{"formula": "platinum antimonide (Pt₂Sb)", "sg": "Cmc2₁, no. 36", "xc": "r²SCAN", "unscreened Drude ħω_p [eV]": 4.84, "minimum unscreened plasma energy over polarizations [eV]": 3.89, "energy of the lowest-lying plasmon [eV]": 20.65, "Q_LSP (−ε′/ε″) at 633 nm": 0.16, "solar absorptance αs (opaque) [%]": 34, "visible light transmission (VLT) through a 10 nm film [%]": 13}
{"formula": "Sc-Tl compound ScTl", "sg": "P4/mmm, no. 123", "xc": "r²SCAN", "unscreened Drude ħω_p [eV]": 4.48, "minimum unscreened plasma energy over polarizations [eV]": 3.78, "energy of the lowest-lying plasmon [eV]": 11.58, "solar absorptance αs (opaque) [%]": 44, "visible light transmission (VLT) through a 10 nm film [%]": 22, "spectral width of the indefinite-permittivity range [eV]": 0.00}
{"formula": "lanthanum nickel phosphide (LaNiP₂)", "sg": "I4̄m2, no. 119", "xc": "r²SCAN", "unscreened Drude ħω_p [eV]": 4.01, "minimum unscreened plasma energy over polarizations [eV]": 3.81, "energy of the lowest-lying plasmon [eV]": 15.93, "solar absorptance αs (opaque) [%]": 54, "visible light transmission (VLT) through a 10 nm film [%]": 37, "spectral width of the indefinite-permittivity range [eV]": 0.00}
{"formula": "ScSe", "sg": "P-6m2", "xc": "r²SCAN", "unscreened Drude ħω_p [eV]": 2.31, "minimum unscreened plasma energy over polarizations [eV]": 2.23, "energy of the lowest-lying plasmon [eV]": 9.16, "threshold photon energy ħω_ib for interband absorption [eV]": 0.59, "solar absorptance αs (opaque) [%]": 66, "visible light transmission (VLT) through a 10 nm film [%]": 47}
{"formula": "Zn-Al compound Zn₇Al₂", "sg": "P3̄1m, no. 162", "xc": "r²SCAN", "unscreened Drude ħω_p [eV]": 9.55, "minimum unscreened plasma energy over polarizations [eV]": 8.99, "energy of the lowest-lying plasmon [eV]": 13.22, "Q_LSP (−ε′/ε″) at 633 nm": 3.4, "solar absorptance αs (opaque) [%]": 11, "visible light transmission (VLT) through a 10 nm film [%]": 19}
{"formula": "Ba-Ag-In compound Ba₄AgIn", "sg": "P4/mmm, no. 123", "xc": "r²SCAN", "unscreened Drude ħω_p [eV]": 2.39, "minimum unscreened plasma energy over polarizations [eV]": 1.14, "energy of the lowest-lying plasmon [eV]": 7.93, "Q_LSP (−ε′/ε″) at 633 nm": 0.44, "solar absorptance αs (opaque) [%]": 47, "visible light transmission (VLT) through a 10 nm film [%]": 49}
{"formula": "Cu-Zn-Sn compound Cu₄ZnSn", "sg": "F4̄3m, no. 216", "xc": "r²SCAN", "unscreened Drude ħω_p [eV]": 5.83, "energy of the lowest-lying plasmon [eV]": 14.11, "Q_LSP (−ε′/ε″) at 633 nm": 1.0, "solar absorptance αs (opaque) [%]": 27, "visible light transmission (VLT) through a 10 nm film [%]": 21, "average interband dielectric loss factor ε″ over the 800–2500 nm band": 61}
{"formula": "La3Rh2Cu2Ge4", "sg": "Immm", "xc": "r²SCAN", "unscreened Drude ħω_p [eV]": 3.21, "minimum unscreened plasma energy over polarizations [eV]": 3.06, "energy of the lowest-lying plasmon [eV]": 14.00, "solar absorptance αs (opaque) [%]": 49, "visible light transmission (VLT) through a 10 nm film [%]": 31, "spectral width of the indefinite-permittivity range [eV]": 0.00}
{"formula": "Mg2RuSn", "sg": "P63/mmc", "xc": "r²SCAN", "unscreened Drude ħω_p [eV]": 4.59, "minimum unscreened plasma energy over polarizations [eV]": 3.42, "energy of the lowest-lying plasmon [eV]": 14.06, "Q_LSP (−ε′/ε″) at 633 nm": 0.24, "solar absorptance αs (opaque) [%]": 44, "visible light transmission (VLT) through a 10 nm film [%]": 45}
{"formula": "Zr-Rh-Ir compound Zr₂Rh₅Ir", "sg": "Pbam, no. 55", "xc": "r²SCAN", "unscreened Drude ħω_p [eV]": 5.28, "minimum unscreened plasma energy over polarizations [eV]": 5.08, "energy of the lowest-lying plasmon [eV]": 9.98, "Q_LSP (−ε′/ε″) at 633 nm": 0.36, "solar absorptance αs (opaque) [%]": 37, "visible light transmission (VLT) through a 10 nm film [%]": 25}
{"formula": "La-In compound La₃In", "sg": "P6₃/mmc, no. 194", "xc": "r²SCAN", "unscreened Drude ħω_p [eV]": 2.85, "minimum unscreened plasma energy over polarizations [eV]": 2.19, "energy of the lowest-lying plasmon [eV]": 10.43, "Q_LSP (−ε′/ε″) at 633 nm": 0.38, "solar absorptance αs (opaque) [%]": 37, "visible light transmission (VLT) through a 10 nm film [%]": 21}
{"formula": "Ta-Cr-Ru compound Ta₄CrRu₃", "sg": "P4/mmm, no. 123", "xc": "r²SCAN", "unscreened Drude ħω_p [eV]": 4.24, "minimum unscreened plasma energy over polarizations [eV]": 3.45, "energy of the lowest-lying plasmon [eV]": 16.42, "solar absorptance αs (opaque) [%]": 42, "visible light transmission (VLT) through a 10 nm film [%]": 16, "spectral width of the indefinite-permittivity range [eV]": 0.00}
{"formula": "ScHfCoRh", "sg": "F-43m", "xc": "r²SCAN", "unscreened Drude ħω_p [eV]": 4.35, "energy of the lowest-lying plasmon [eV]": 13.26, "solar absorptance αs (opaque) [%]": 49, "visible light transmission (VLT) through a 10 nm film [%]": 28, "average interband dielectric loss factor ε″ over the 800–2500 nm band": 21}
{"formula": "Ca-Y-Ga-Al compound CaYGa₂Al₂", "sg": "P3̄m1, no. 164", "xc": "r²SCAN", "unscreened Drude ħω_p [eV]": 3.54, "minimum unscreened plasma energy over polarizations [eV]": 2.48, "energy of the lowest-lying plasmon [eV]": 13.29, "solar absorptance αs (opaque) [%]": 50, "visible light transmission (VLT) through a 10 nm film [%]": 33, "spectral width of the indefinite-permittivity range [eV]": 0.00}
{"formula": "Pd-Au-Zn compound PdAu₄Zn", "sg": "C2/m, no. 12", "xc": "r²SCAN", "unscreened Drude ħω_p [eV]": 7.02, "minimum unscreened plasma energy over polarizations [eV]": 6.24, "Q_LSP (−ε′/ε″) at 633 nm": 0.85, "solar absorptance αs (opaque) [%]": 29, "visible light transmission (VLT) through a 10 nm film [%]": 34, "spectral width of the indefinite-permittivity range [eV]": 0.00}
{"formula": "La-Ga-Al compound La₂Ga₂Al", "sg": "P4/mbm, no. 127", "xc": "r²SCAN", "unscreened Drude ħω_p [eV]": 2.97, "minimum unscreened plasma energy over polarizations [eV]": 2.89, "energy of the lowest-lying plasmon [eV]": 12.59, "Q_LSP (−ε′/ε″) at 633 nm": 0.09, "solar absorptance αs (opaque) [%]": 41, "visible light transmission (VLT) through a 10 nm film [%]": 19}
{"formula": "Ba-Pd-Ag compound BaPd₄Ag₈", "sg": "I4/mmm, no. 139", "xc": "r²SCAN", "unscreened Drude ħω_p [eV]": 4.76, "minimum unscreened plasma energy over polarizations [eV]": 4.68, "Q_LSP (−ε′/ε″) at 633 nm": 0.49, "solar absorptance αs (opaque) [%]": 37, "visible light transmission (VLT) through a 10 nm film [%]": 38, "spectral width of the indefinite-permittivity range [eV]": 0.00}
{"formula": "Sr-Ag-Au-Zn compound SrAgAuZn", "sg": "R3m, no. 160", "xc": "r²SCAN", "unscreened Drude ħω_p [eV]": 5.87, "minimum unscreened plasma energy over polarizations [eV]": 3.62, "energy of the lowest-lying plasmon [eV]": 3.78, "width of the transparency window above the plasmon [eV]": 0.00, "Q_LSP (−ε′/ε″) at 633 nm": 1.8, "solar absorptance αs (opaque) [%]": 27}
{"formula": "calcium zirconium selenide (CaZr₄Se₈)", "sg": "R3̄m, no. 166", "xc": "r²SCAN+rVV10", "unscreened Drude ħω_p [eV]": 2.97, "minimum unscreened plasma energy over polarizations [eV]": 1.33, "energy of the lowest-lying plasmon [eV]": 1.18, "width of the transparency window above the plasmon [eV]": 0.45, "solar absorptance αs (opaque) [%]": 67, "visible light transmission (VLT) through a 10 nm film [%]": 43}
{"formula": "Y-Mg-Al compound YMg₁₄Al", "sg": "Amm2, no. 38", "xc": "r²SCAN", "unscreened Drude ħω_p [eV]": 4.25, "minimum unscreened plasma energy over polarizations [eV]": 3.29, "energy of the lowest-lying plasmon [eV]": 11.31, "Q_LSP (−ε′/ε″) at 633 nm": 1.7, "solar absorptance αs (opaque) [%]": 17, "visible light transmission (VLT) through a 10 nm film [%]": 23}
{"formula": "nickel copper germanide (Ni₉CuGe₂)", "sg": "P4/mmm, no. 123", "xc": "r²SCAN", "unscreened Drude ħω_p [eV]": 3.37, "minimum unscreened plasma energy over polarizations [eV]": 2.95, "energy of the lowest-lying plasmon [eV]": 17.57, "Q_LSP (−ε′/ε″) at 633 nm": 0.49, "solar absorptance αs (opaque) [%]": 32, "visible light transmission (VLT) through a 10 nm film [%]": 20}
{"formula": "Ti₂RhPtCu₂Al₂", "sg": "P4̄m2, no. 115", "xc": "r²SCAN", "unscreened Drude ħω_p [eV]": 3.05, "energy of the lowest-lying plasmon [eV]": 16.09, "Q_LSP (−ε′/ε″) at 633 nm": 0.10, "solar absorptance αs (opaque) [%]": 48, "visible light transmission (VLT) through a 10 nm film [%]": 27, "spectral width of the indefinite-permittivity range [eV]": 0.00}
{"formula": "Zr-Cu-Al compound Zr₈CuAl₂", "sg": "P4/mmm, no. 123", "xc": "r²SCAN", "unscreened Drude ħω_p [eV]": 2.74, "minimum unscreened plasma energy over polarizations [eV]": 2.24, "energy of the lowest-lying plasmon [eV]": 15.25, "Q_LSP (−ε′/ε″) at 633 nm": 0.09, "solar absorptance αs (opaque) [%]": 38, "visible light transmission (VLT) through a 10 nm film [%]": 19}
{"formula": "Y₆GeS₄", "sg": "Cmcm, no. 63", "xc": "r²SCAN", "unscreened Drude ħω_p [eV]": 2.23, "minimum unscreened plasma energy over polarizations [eV]": 1.72, "energy of the lowest-lying plasmon [eV]": 16.97, "Q_LSP (−ε′/ε″) at 633 nm": 0.58, "solar absorptance αs (opaque) [%]": 46, "visible light transmission (VLT) through a 10 nm film [%]": 49}